DFT results

Within r2SCAN on HSE06 geometries, the W-Ga pair (W_{Hf}–Ga_{Hf}) in hafnium zirconate (HfZrO4) in Pc (polar orthorhombic phase, Hf and Zr in alternate (001) planes, charge -2, spin 3/2, about C1 symmetry) is found to have a net spin on all the Ga atoms of 0.01 electrons, a net spin on all the Hf atoms of 0.03 electrons, a net spin on all the O atoms of 0.64 electrons, a net spin on all the W atoms of 2.14 electrons and a net spin on all the Zr atoms of 0.18 electrons.

Ga-site Re in indium gallium zinc oxide (InGaZnO4) in P2/m (Ga and Zn ordered in rows, charge +2, spin 1, about Cs symmetry) was studied in PBEsol on HSE06 geometries, where its net spin on all the Ga atoms equals 0.02 electrons, its net spin on all the In atoms equals 0.03 electrons, its net spin on all the O atoms equals 0.63 electrons, its net spin on all the Re atoms equals 1.30 electrons and its net spin on all the Zn atoms equals 0.02 electrons.

Within DD-PBE0 on HSE06 geometries, Ga-site W in monoclinic gallium sesquioxide (charge 0, spin 3/2, on the Ga site with 6 O at a mean 2.00 Å, about Cs symmetry) is found to have a net spin on all the Ga atoms of 0.09 electrons, a net spin on all the O atoms of 0.61 electrons and a net spin on all the W atoms of 2.30 electrons.

Within r2SCAN on HSE06 geometries, interstitial Pt in wurtzite GaN in P63mc (charge +3, spin 1/2, about C1 symmetry) (remark: this charge is never the stable one) is found to have a net spin on all the Ga atoms of 0.04 electrons, a net spin on all the N atoms of 0.51 electrons and a net spin on all the Pt atoms of 0.45 electrons.

Ga-site Ti in zinc-blende gallium monophosphide in F-43m (charge 0, spin 1/2, about D2 symmetry) was studied in PBEsol on HSE06 geometries (remark: another electronic state than HSE06's), where its net spin on all the Ga atoms equals 0.11 electrons, its net spin on all the P atoms equals 0.08 electrons and its net spin on all the Ti atoms equals 0.81 electrons.